Within HSE06 on r²SCAN geometries, an H atom (neighbours Zn at 1.75 Å (which has 3 O), In at 2.13 Å (5 O); nearest O at 2.59 and 2.70 Å; H at 1.91 Å) at an O vacancy holding two H (charge +1; as two H on metals; the missing O was bonded to 3 In and 1 Zn; nearest metals Zn at 1.7 Å, In at 2.3 Å, In at 2.3 Å, In at 2.5 Å and Zn at 3.0 Å) in amorphous InGaZnO4 (a-InGaZnO4) (remark: a learned potential made the glass; the structure isn't a minimum in HSE06; this form is never the stable one in HSE06) is found to have a s contribution to the local spin moment in the PAW sphere of 0.144 electrons.